| Compound | Symmetry | Functional | Remark | Result |
|---|---|---|---|---|
| Rb2NaAmCl6 | C2/m | r2SCAN+rVV10 | - | occupied Cl 3p band center relative to the valence band maximum -2.54 eV |
| C34H30N4S2 | P-1 | r2SCAN+rVV10 | - | d_NN(C–H) 1.08 angstrom; d_NN(C–N) 1.16 angstrom; nearest-neighbour spacing d(C–C) 1.37 angstrom; d_NN(C–S) 1.69 angstrom |
| SrCa2LaIn4 | R-3m | DFT-r2SCAN | metallic, and in good metals electrons carry most of the heat | B/G ratio 1.91; longitudinal elastic wave velocity (v_l) 3.57 km s⁻¹; speed of sound (transverse waves) 1.98 km s⁻¹; average sound velocity 2.21 km s⁻¹; T_Debye 211 K; κ_min 0.43 W/mK |
| Eu2Mo4O15 | P-1, triclinic | DFT-r2SCAN | - | d_NN(Mo–O) 1.72 angstrom; d_NN(Eu–O) 2.30 angstrom |
| Cu7As | Pmmn | r2SCAN+rVV10 | - | real relative permittivity (n² − k²) at 633 nm -13; imaginary part of the dielectric function at 633 nm 11 |
| BiLa12Si5 | Immm, orthorhombic | DFT-r2SCAN | - | La 5d contribution to N(E_F) in states per eV per La atom 0.81; La 4f contribution to N(E_F) in states per eV per La atom 0.074; Si 3p contribution to N(E_F) in states per eV per Si atom 0.11; Bi 6s contribution to N(E_F) in states per eV per Bi atom 0.012; Bi 6p contribution to N(E_F) in states per eV per Bi atom 0.060 |
| Al3Ge2O14SbSr3 | P321, trigonal | DFT-r2SCAN | - | stiffness coefficient c11 161 GPa; stiffness coefficient c12 74.2 GPa; stiffness coefficient c13 77.9 GPa; stiffness coefficient c33 211 GPa; stiffness coefficient c44 60.3 GPa; stiffness coefficient c14 -8.8 GPa |
| GeRh4Zn2Zr | P4/mmm, tetragonal | DFT-r2SCAN | - | average Bader volume per Zr atom 12.1 Å^3; average Bader volume per Rh atom 16.9 Å^3; average Bader volume per Zn atom 11.2 Å^3; average Bader volume per Ge atom 12.6 Å^3 |
| La2N6NpPu | P2_1/c, monoclinic | DFT-r2SCAN | - | formation energy per atom -1.44 eV per atom |
| Ag2Mn2NiS6 | C2/m, monoclinic | DFT-r2SCAN | - | 4d orbital population per Ag atom (occupied states) 9.8; occupied Ag 4d band center relative to the valence band maximum -3.78 eV; 3d orbital population per Ni atom (occupied states) 8.5; occupied Ni 3d band center relative to the valence band maximum -2.36 eV; 3d orbital population per Mn atom (occupied states) 5.2; occupied Mn 3d band center relative to the valence band maximum -3.56 eV |
| KTlSc2S4 | P-6m2 | DFT-r2SCAN | - | convex hull distance ΔE_hull 2 meV/atom; cohesive energy per atom 4.66 eV per atom; density 4.15 g/cm3; formation energy E_f calculated with spin–orbit coupling (SOC) -1.793 eV per atom |
| Fe2S3Ta | P2_1/m, monoclinic | r2SCAN+rVV10 | - | net magnetic moment μ 0.83 Bohr magnetons per atom |
| PtRu2 | I4/mmm, tetragonal | DFT-r2SCAN | metallic, and in good metals electrons carry most of the heat | carrier thermal conductivity at 300 K according to the Wiedemann–Franz law 90 W/mK; B/G ratio 1.72; longitudinal elastic wave velocity (v_l) 5.90 km s⁻¹; speed of sound (transverse waves) 3.38 km s⁻¹; average sound velocity 3.75 km s⁻¹; T_Debye 462 K; κ_min 1.2 W/mK |
| Ca4Hg3Sb | I4/mmm, tetragonal | DFT-r2SCAN | - | formation energy per atom -0.76 eV per atom |
| AsF2Mn | Pm, monoclinic | r2SCAN+U+rVV10 | - | d_NN(Mn–F) 2.12 angstrom; nearest-neighbour spacing d(As–As) 2.33 angstrom |
| TiIrGe | P-6m2 | DFT-r2SCAN | - | formation energy per atom -0.75 eV per atom |